Simulation summary

## Al2 Ga1 In3 Sb6 (space group P2), Ge atom occupying an In lattice site (site 1 of 2), 1 in 6
LDA results
remark: doubtful: it includes the strain energy of another functional's geometry
substitutional energy: 0.92 eV

## Pt4 Rh1 (space group R-3m), Ir atom occupying a Pt lattice site (next to 12 Pt), 1 in 28
r²SCAN+D3(BJ)-ATM results
substitutional energy: 0.31 eV

## Ca2AgGa3Al4 (space group C222), Si substituting for Ga (4-fold site), 1 in 9
PBEsol results
remark: doubtful: it relaxed to a cell whose proportions differ from the given one's by over 8%
substitutional energy: 0.28 eV

## palmierite-type Ba₃Nb₂O₈ (space group R-3m), Ir atom occupying a Nb lattice site, 1 in 4
r2SCAN results
substitutional energy: 9.41 eV

## Al1 Se8 W4 (space group F-43m), Br atom occupying a Se lattice site (4-fold site), 1 in 16
mBEEF results
remark: doubtful: it includes the strain energy of another functional's geometry
substitutional energy: 0.38 eV

## InGa2AlP4 (space group I-4), Sn substituting for Al, 1 in 5
r²SCAN+rVV10 results
substitutional energy: 2.51 eV

## Cs1 Cu1 K4 O2 Se1 (space group P4/mmm), F atom occupying an O lattice site, 1 in 8
HSE06 results
substitutional energy: -0.53 eV

## Ga5 In2 P7 (space group Cm), Cd atom occupying an In lattice site (site 2 of 2), 1 in 4
WC results
remark: doubtful: it includes the strain energy of another functional's geometry
substitutional energy: 0.85 eV